amorphous In-Zn oxide (In:Zn = 1:3), Zn atom (bonded to 4 O; 3.24 Å from the defect) at interstitial H (charge -1; as H on metal; nearest metals Zn at 1.7 Å, Zn at 1.7 Å, Zn at 2.6 Å, In at 3.0 Å and Zn at 3.1 Å) by HSE06 on r2SCAN geometries (remark: such values missed their lab check; a learned potential made the glass; usually not the lowest form at this charge; includes a lasting rearrangement of the glass) -> ⁶⁷Zn quadrupole coupling C_Q (eQV_zz/h) 20.7 MHz
amorphous InGaZnO4, Zn atom (bonded to 5 O; 3.87 Å from the defect) at an O vacancy (charge 0; the missing O was bonded to 2 In, 1 Ga and 1 Zn; nearest metals In at 2.0 Å, In at 2.1 Å, Ga at 2.4 Å, Zn at 2.4 Å and In at 3.2 Å) by HSE06 on r2SCAN geometries (remark: such values missed their lab check; a learned potential made the glass) -> ⁶⁷Zn quadrupole coupling C_Q (eQV_zz/h) -9.4 MHz
amorphous In-Ga-Zn-O (In:Ga:Zn = 2:1:2), Zn atom (bonded to 4 O at 1.98 to 2.03 Å), quenched structure 2, no defects by LAK on r2SCAN geometries (remark: such values missed their lab check; a learned potential made the glass) -> ⁶⁷Zn quadrupole coupling C_Q (eQV_zz/h) 35.8 MHz
amorphous In-Ga-Zn-O (In:Ga:Zn = 3:1:2), Zn atom (bonded to 4 O at 1.94 to 2.06 Å), quenched structure 3, no defects by r2SCAN with semicore states (remark: such values missed their lab check; a learned potential made the glass) -> ⁶⁷Zn quadrupole coupling C_Q (eQV_zz/h) 34.2 MHz
amorphous In-Ga-Zn-O (In:Ga:Zn = 5:1:6), Zn atom (bonded to 4 O at 1.91 to 2.06 Å), quenched structure 3, no defects by r2SCAN with semicore states (remark: such values missed their lab check; a learned potential made the glass) -> ⁶⁷Zn quadrupole coupling C_Q (eQV_zz/h) 35.0 MHz
amorphous In-Ga-Zn-O (In:Ga:Zn = 2:1:1), Zn atom (bonded to 4 O at 1.92 to 2.03 Å), quenched structure 5, no defects by HSE06 on r2SCAN geometries (remark: such values missed their lab check; a learned potential made the glass) -> ⁶⁷Zn quadrupole coupling C_Q (eQV_zz/h) -10.9 MHz
amorphous In-Ga-Zn-O (In:Ga:Zn = 4:1:1), Zn atom (bonded to 5 O; 2.52 Å from the defect) at an O vacancy (charge 0; the missing O was bonded to 2 In, 1 Ga and 1 Zn; nearest metals Ga at 1.3 Å, In at 2.0 Å, In at 2.4 Å, Zn at 2.5 Å and In at 3.5 Å) by LAK on r2SCAN geometries (remark: such values missed their lab check; a learned potential made the glass) -> ⁶⁷Zn quadrupole coupling C_Q (eQV_zz/h) -32.0 MHz
indium zinc oxide (amorphous, 1 In per 1 Zn), Zn atom (with a share of the trapped electrons; neighbours O at 1.95 and 1.96 Å; nearest metal Zn at 2.59 Å; 1.35 Å from the defect) at an O vacancy (charge 0; the missing O was bonded to 1 In and 3 Zn; nearest metals Zn at 1.4 Å, Zn at 1.8 Å, Zn at 1.9 Å, In at 2.3 Å and Zn at 3.0 Å) by HSE06 on r2SCAN geometries (remark: such values missed their lab check; a learned potential made the glass) -> ⁶⁷Zn quadrupole coupling C_Q (eQV_zz/h) 42.2 MHz, quadrupolar asymmetry 0.19
amorphous In-Ga-Zn-O (In:Ga:Zn = 1:1:4), Zn atom (bonded to 4 O; 2.85 Å from the defect) at an O vacancy holding one H (charge +1; as H on metal; the missing O was bonded to 1 Ga and 2 Zn; nearest metals Ga at 1.7 Å, Zn at 1.9 Å, Zn at 2.9 Å, Ga at 3.4 Å and Zn at 3.4 Å) by r2SCAN (remark: such values missed their lab check; a learned potential made the glass; the sign means little, as η is near 1) -> ⁶⁷Zn quadrupole coupling C_Q (eQV_zz/h) 38.1 MHz, quadrupolar asymmetry 0.92
indium zinc oxide (amorphous, 1 In per 5 Zn), Zn atom (bonded to 4 O and 1 H; to 4 O without the defect; 1.78 Å from the defect) at an O vacancy holding two H (charge 0; as two H on metals; the missing O was bonded to 1 In and 3 Zn; nearest metals Zn at 2.0 Å, Zn at 2.1 Å, In at 2.4 Å, Zn at 2.6 Å and Zn at 2.6 Å) by r2SCAN (remark: such values missed their lab check; a learned potential made the glass) -> ⁶⁷Zn quadrupole coupling C_Q (eQV_zz/h) 29.0 MHz, quadrupolar asymmetry 0.27
indium zinc oxide (amorphous, 1 In per 2 Zn), Zn atom (bonded to 4 O; 3.80 Å from the defect) at an O vacancy (charge +2; the missing O was bonded to 2 In and 2 Zn; nearest metals In at 2.2 Å, Zn at 2.3 Å, Zn at 2.4 Å, In at 2.6 Å and Zn at 3.4 Å) by r2SCAN (remark: such values missed their lab check; a learned potential made the glass; includes a lasting rearrangement of the glass) -> ⁶⁷Zn quadrupole coupling C_Q (eQV_zz/h) -17.6 MHz, quadrupolar asymmetry 0.30
amorphous In-Ga-Zn-O (In:Ga:Zn = 3:1:1), Zn atom (bonded to 4 O; 3.29 Å from the defect) at an O vacancy (charge 0; the missing O was bonded to 1 In and 3 Zn; nearest metals In at 1.2 Å, Zn at 2.0 Å, Zn at 2.4 Å, Zn at 2.8 Å and Zn at 3.3 Å) by r2SCAN (remark: such values missed their lab check; a learned potential made the glass) -> ⁶⁷Zn quadrupole coupling C_Q (eQV_zz/h) -17.8 MHz, quadrupolar asymmetry 0.43
amorphous In-Ga-Zn-O (In:Ga:Zn = 4:2:3), Zn atom (bonded to 5 O at 2.00 to 2.19 Å), quenched structure 1, no defects by HSE06 on r2SCAN geometries (remark: such values missed their lab check; a learned potential made the glass) -> ⁶⁷Zn quadrupole coupling C_Q (eQV_zz/h) 18.0 MHz
amorphous In-Ga-Zn oxide (In:Ga:Zn = 1:3:6), Zn atom (bonded to 5 O; 3.68 Å from the defect) at an O vacancy holding one H (charge -1; as H on metal; the missing O was bonded to 1 In, 1 Ga and 2 Zn; nearest metals Ga at 1.9 Å, Zn at 2.0 Å, Zn at 2.3 Å, In at 2.9 Å and Zn at 3.5 Å) by LAK on r2SCAN geometries (remark: such values missed their lab check; a learned potential made the glass; it may ionize in a larger cell; metals trap two of the electrons, and in HSE06 such forms are almost never as stable as charge +1; the sign means little, as η is near 1) -> ⁶⁷Zn quadrupole coupling C_Q (eQV_zz/h) 7.2 MHz
amorphous Ga-Zn oxide (Ga:Zn = 1:5), Zn atom (bonded to 3 O and 1 H; to 4 O without the defect; 2.12 Å from the defect) at an O vacancy holding one H (charge +1; as H on metal; the missing O was bonded to 1 Ga and 3 Zn; nearest metals Zn at 1.5 Å, Zn at 2.1 Å, Zn at 2.1 Å, Ga at 2.4 Å and Zn at 3.4 Å) by r2SCAN (remark: such values missed their lab check; a learned potential made the glass) -> ⁶⁷Zn quadrupole coupling C_Q (eQV_zz/h) 41.2 MHz, quadrupolar asymmetry 0.30
amorphous In-Ga-Zn oxide (In:Ga:Zn = 1:3:2), Zn atom (bonded to 4 O; 3.35 Å from the defect) at interstitial H (charge -1; as a hydroxyl; nearest metals Ga at 2.5 Å, Zn at 2.5 Å, Ga at 2.6 Å, In at 3.0 Å and Zn at 3.4 Å) by HSE06 on r2SCAN geometries (remark: such values missed their lab check; a learned potential made the glass; metals trap two of the electrons, and in HSE06 such forms are almost never as stable as charge +1) -> ⁶⁷Zn quadrupole coupling C_Q (eQV_zz/h) -9.3 MHz
amorphous Ga-Zn oxide (Ga:Zn = 1:2), Zn atom (bonded to 4 O at 1.91 to 2.01 Å), defect-free, quenched sample 1 by HSE06 on r2SCAN geometries (remark: such values missed their lab check; a learned potential made the glass) -> ⁶⁷Zn quadrupole coupling C_Q (eQV_zz/h) 14.0 MHz
amorphous In-Ga-Zn-O (In:Ga:Zn = 1:1:2), Zn atom (bonded to 4 O; 3.57 Å from the defect) at an O vacancy (charge 0; the missing O was bonded to 1 Ga and 2 Zn; nearest metals Ga at 1.5 Å, Zn at 1.6 Å, Zn at 2.0 Å, Zn at 3.5 Å and Zn at 3.6 Å) by r2SCAN (remark: such values missed their lab check; a learned potential made the glass) -> ⁶⁷Zn quadrupole coupling C_Q (eQV_zz/h) -15.4 MHz, quadrupolar asymmetry 0.59
amorphous In-Ga-Zn-O (In:Ga:Zn = 10:1:1), Zn atom (bonded to 4 O; 2.83 Å from the defect) at an O vacancy holding one H (charge -1; as H on metal; the missing O was bonded to 3 In; nearest metals Ga at 1.6 Å, In at 2.1 Å, In at 2.1 Å, In at 2.2 Å and In at 3.9 Å) by r2SCAN (remark: such values missed their lab check; a learned potential made the glass; it may ionize in a larger cell; metals trap two of the electrons, and in HSE06 such forms are almost never as stable as charge +1) -> ⁶⁷Zn quadrupole coupling C_Q (eQV_zz/h) 22.5 MHz, quadrupolar asymmetry 0.20